Simulation summary

A Zn-for-Cd substitution (site 4 of 7) in Cd7Se2Te5 [R3m] (1 out of 21) was studied in DFT (r2SCAN), where its substitutional energy equals 0.23 eV.
Within DFT (r2SCAN), Cu2GeTe3 [P1] is found to have a unit cell dimension a of 7.331 angstrom, a length of lattice vector b of 8.478 angstrom and a cell parameter along the c axis of 11.20 angstrom.
Ru4SiGe [Pmn21] was studied in DFT (r2SCAN), where its V/N equals 13.4 Å³ per atom.
Within PBEsol+DMFT, a neutral Pd-site vacancy in Pd2MnO6 [P-31m] (27 atoms per supercell) is found to have a max. long-lived d moment (PM state) of 1.937 μB and a largest unscreened (instantaneous) d-shell local moment of 2.463 μB.
SnGeSe2 [P3m1] was studied in hybrid DFT (HSE06), where its calculated width of the largest electronic gap close to EF equals 0.381 eV and its calculated electronic gap between occupied and empty levels equals 0.381 eV.
Within revTPSS, a neutral Pd-on-Mg antisite defect (8-fold site) in Pd4ZrMg3 [P4/mmm] (supercell size: 32 atoms, reference: pure elements) (remark: doubtful: it includes the strain energy of another functional's geometry) is found to have a defect formation enthalpy ΔHf of 0.90 eV.
The (100) surface of OsLaGe3 [I4mm] (8.8 Å thick film) was studied in hybrid DFT (HSE06) (remark: doubtful), where its DOS within ~0.2 eV of EF equals 0.354 states/eV per atom.
Within HSEsol, the (100) surface of In3Ti4Hf2 [C2/m] (13.8 Å thick film) (remark: doubtful: it includes the strain energy of another functional's geometry) is found to have an E_surf of 1.90 J/m2.
Ga3Sc4Ge [Pmm2] was studied in HSEsol, where its DOS within ~0.4 eV of EF equals 0.546 states/eV per atom.
Within hybrid DFT (HSE06), the (110) surface of AgPd4O8 [C2/m] (10.4 Å thick film) (remark: doubtful: it includes the strain energy of another functional's geometry) is found to have an E_surf of 0.99 J/m2.
The (110) surface of CoMn2Cr [P4/mmm] (8.1 Å thick film) was studied in DFT (PBEsol) (remark: doubtful), where its work function Φ equals 4.93 eV.
Within r²SCAN+rVV10, the (010) surface of Sc6AsS5 [C2/m] (5.5 Å thick film) is found to have a work function Φ of 2.78 eV.